Calculated properties

Crystal, Symmetry, System, Theory, Remark, Result, experiment
Bi2Sb2S3Te3, -, "Ti atom occupying a Sb lattice site (Ti_Sb) (6-fold site) in a sheet, site fraction 1/4", WC, doubtful, net spin moment of the cell 0.994 μB, -
rhombohedral lithium bismuthate (LiBiO3), R-3, -, DFT (PBE), -, mean electron effective mass 0.37 m_e, -
NiN2O6, Pa-3, "P substituting for N, 1 in 8", DFT-LDA, -, net spin moment of the cell 8 μB; largest spin moment on one atom 1.543 μB, -
CoB, Pnma, "(001) surface, 3.9 Å film", DFT (PBE), -, surface energy 3.01 J/m2, -
Pt3SSe5, P31m, "sheet, 2 layers", HSE06 hybrid DFT, -, computed smallest direct gap 0.855 eV, -
2H-WS2, P63/mmc, "sheet, 3 layers", rev-vdW-DF2, -, cleavage energy 0.39 J/m2, -
rhombohedral graphite (C), R-3m, -, optB88-vdW, -, computed gap between filled and empty levels 0.064 eV, -
PtNiAl2, I4/mmm, "Pd substituting for Pt, 1 in 8", r2SCAN+SOC, -, density of states within about 0.4 eV of the Fermi level 0.398 states/eV per atom, -
trigonal La2Ni2Pd2Zn3Ge3, P-3m1, -, DFT (PBE), -, density of states within about 0.4 eV of the Fermi level 0.492 states/eV per atom, -
RbMgH3, Pm-3m, "neutral Mg interstitial, 40-atom cell, from the pure elements", DFT (PBEsol), -, formation energy 4.93 eV, -
cubic Ca3PbF8 (calcium lead fluoride), Pm-3m, "neutral Pb antisite on the Ca site (Pb_Ca), 24-atom supercell, elemental reference states", SevenNet-0 (machine-learned potential), -, formation energy 4.76 eV, -
B33 ZrNi, -, "(010)-oriented surface, t_film = 9.9 Å", EAM (force field), -, surface energy 2.03 J/m2, -
monoclinic PdCd2Al intermetallic, Pm, -, MACE-MPA-0 (machine-learned potential), -, volume 19.3 Å³/atom, -
Si3CGe2, P3m1, "(11-20) surface, 7.2 Å film", PET-OMat-S (machine-learned potential), -, surface energy 0.58 J/m2, -
monoclinic Hf2Ta3C5 (hafnium tantalum carbide), C2/m, "neutral Ta monovacancy (V_Ta) (site 2 of 2), simulation box of 30 atoms", r2SCAN meta-GGA, -, density of states within about 0.4 eV of the Fermi level 0.209 states/eV per atom, -
monoclinic BaPI, Cc, "(010)-oriented surface, t_film = 12.7 Å", r2SCAN meta-GGA, "doubtful: the cells may differ in a second way, such as a distortion that only some of them made, so their differences needn't come from the stated change", computed smallest direct gap 0.236 eV, -
orthorhombic RbKS3 (rubidium potassium sulfide), Cmc21, "(100)-oriented surface, t_film = 11.0 Å", SCAN, -, electron affinity 3.06 eV, -
monoclinic indium monosulfide (InS), C2/m, -, PBE+D3(BJ), -, mean spacing of the layers 3.960 Å, -
Y4MgZnS8, F-43m, "P substituting for S (next to 1 Zn), 12.5% P", DFT-LDA, -, computed widest gap near the Fermi level 0.330 eV; computed gap between filled and empty levels 0.000 eV, -
β-gallium oxide, -, "(001)-oriented surface, t_film = 11.3 Å", DFT (PBEsol), -, surface energy 1.22 J/m2, -
trigonal SnSi3 (tin silicide), P3m1, "(11-20)-oriented surface, H-passivated thin film, t = 6.1 Å", DFT (PBE), -, electron affinity 3.15 eV, -
cubic SrPtSi (strontium platinum silicide), P213, "(001)-oriented surface, t_film = 6.5 Å", WC, -, computed band gap 0.00 eV, -
orthorhombic TaNbO5 (tantalum niobium oxide), Pmc21, "neutral Ta antisite on the Nb site (Ta_Nb), 28-atom supercell, elemental reference states", RPBE, doubtful: it includes the strain energy of another functional's geometry, formation energy -0.42 eV, -
orthorhombic K2TaNbO6 (potassium tantalum niobium oxide), Pmm2, "Hf atom occupying a Ta lattice site (Hf_Ta), site fraction 1/4", SevenNet-0 (machine-learned potential), -, substitution energy -0.26 eV, -
rhombohedral Cd2Zn3S4Se, R3m, "(11-20)-oriented surface, t_film = 5.9 Å", DFT-LDA, -, ionization energy 5.97 eV, -
zinc-blende GaP, F-43m, -, DFT (PBE), -, lattice constant a 5.504 Å, a = 5.45 Å (300 K)
HfPtBi, I4mm, -, SevenNet-0 (machine-learned potential), -, lowest optical phonon at the zone centre (negative if imaginary) 55.75 cm⁻¹, -
monoclinic BiSb3SSe5, Cm, -, PBE+D3(BJ), -, hole mass (harmonic mean over directions) 0.341 m_e, -
monoclinic NbVO5 (niobium vanadium oxide), Cm, "(010)-oriented surface, t_film = 7.4 Å", DFT-LDA, -, ionization energy 7.20 eV, -
InGaN2, P-4m2, "neutral Ga interstitial, 32-atom cell, from the pure elements", DFT (PBEsol), -, formation energy 5.14 eV, -
tetragonal WSi2, I4/mmm, "Ni substituting for Si, under -3.6% of biaxial strain in the (001) plane, 25% Ni", revPBE, -, density of states within about 0.4 eV of the Fermi level 0.782 states/eV per atom, -
hexagonal Ta5NbN6 (tantalum niobium nitride), P-62m, "(10-10)-oriented surface, t_film = 9.0 Å", DFT (PBEsol), -, density of states within about 0.2 eV of the Fermi level 0.459 states/eV per atom, -